Formula  Space group  System  Method  Remark  Result
monoclinic HfO2  P21/c  C on O's site, on the O site with 3 Hf neighbours at a mean 2.08 Å, net spin 0 μB at charge +4 and 1 μB at charge +3, in a metastable form at charge +3  DD-r2SCAN  it has rearranged away from the named sites; such barriers missed their lab check, and real ones can be far lower  Marcus-theory energy barrier to electron capture, initial charge +4 0.62 eV
β-trisilicon tetranitride  -  Rhᵢ center, net spin 2 μB at charge +1 and 1 μB at charge 0  DFT (r2SCAN)  such barriers missed their lab check, and real ones can be far lower  Marcus-theory energy barrier to electron capture, initial charge +1 0.59 eV; nonradiative hole capture barrier in the Marcus approximation, charge state 0 before capture 0.62 eV
beta-Ga2O3  C2/m  vacancy of Ga, on the Ga site with 4 O neighbours at a mean 1.84 Å, net spin 2 μB at charge +1 and 1 μB at charge 0  DD-r2SCAN  the same atoms are lower as another defect; one charge is never the lowest (negative U); the host also self-traps holes; such barriers missed their lab check, and real ones can be far lower  nonradiative hole capture barrier in the Marcus approximation, charge state 0 before capture 0.21 eV
diamond cubic Si  Fd-3m  Au on Si's site, net spin 1 μB at charge 0 and 0 μB at charge -1  DFT (r2SCAN)  the spin is unsure; the carrier changes its orbital on the way; such barriers missed their lab check, and real ones can be far lower  Marcus-theory energy barrier to electron capture, initial charge 0 0.15 eV
diamond-cubic Ge  Fd-3m  Co on Ge's site, net spin 1 μB at charge 0 and 2 μB at charge -1  HISS  may be a broken-symmetry spin state; depends on the cell's size; such barriers missed their lab check, and real ones can be far lower  nonradiative hole capture barrier in the Marcus approximation, charge state -1 before capture 0.09 eV
wurtzite gallium mononitride  -  v_Ga–F_N pair, net spin 1 μB at charge +2 and 2 μB at charge +1  DD-r2SCAN  the spin is unsure; may be a broken-symmetry spin state; such barriers missed their lab check, and real ones can be far lower  nonradiative hole capture barrier in the Marcus approximation, charge state +1 before capture 0.02 eV
4H-carborundum  -  Taᵢ center, net spin 1 μB at charge +2 and 0 μB at charge +1  DFT (r2SCAN)  such barriers missed their lab check, and real ones can be far lower  nonradiative hole capture barrier in the Marcus approximation, charge state +1 before capture 0.77 eV
carbon  No. 227  Fe_C center, net spin 1 μB at charge +1 and 0 μB at charge 0  HISS  such barriers missed their lab check, and real ones can be far lower  nonradiative hole capture barrier in the Marcus approximation, charge state 0 before capture 1.23 eV
alpha-Al2O3  R-3c  Hf on Al's site, net spin 1 μB at charge 0 and 0 μB at charge -1  hybrid DFT (HSE06)  one vibration describes it poorly; from an extrapolated curve; such barriers missed their lab check, and real ones can be far lower  Marcus-theory energy barrier to electron capture, initial charge 0 0.27 eV
alpha-quartz silicon(IV) oxide  No. 154  v_O–As_Si pair, net spin 0 μB at charge +1 and 1 μB at charge 0, in a metastable form at charge 0  DD-r2SCAN  other motions may carry the capture; one vibration describes it poorly; from an extrapolated curve; such barriers missed their lab check, and real ones can be far lower  nonradiative hole capture barrier in the Marcus approximation, charge state 0 before capture 0.65 eV
wurtzite aluminium nitride  No. 186  Zr_Al center, net spin 0 μB at charge +1 and 1 μB at charge 0  DD-r2SCAN  the carrier changes its orbital on the way; such barriers missed their lab check, and real ones can be far lower  Marcus-theory energy barrier to electron capture, initial charge +1 0.15 eV
hexagonal La2O3  P-3m1  interstitial H, net spin 1 μB at charge 0 and 0 μB at charge -1, in a metastable form at charge 0  hybrid DFT (HSE06)  one charge is never the lowest (negative U); the host also self-traps holes; such barriers missed their lab check, and real ones can be far lower  nonradiative hole capture barrier in the Marcus approximation, charge state -1 before capture 0.05 eV